{"compound": "C19H13ClN2", "space_group": "P-1", "method": "r2SCAN+rVV10", "E_f [eV atom⁻¹]": 0.02}
{"compound": "Pu3PN3", "space_group": "R-3", "method": "DFT-r2SCAN", "E_f [eV atom⁻¹]": -1.40}
{"compound": "TiTaCu2Si4", "space_group": "P4mm", "method": "DFT-r2SCAN", "E_f [eV atom⁻¹]": -0.41}
{"compound": "DyAl3Cl12", "space_group": "P3112", "method": "r2SCAN+rVV10", "E_f [eV atom⁻¹]": -2.03}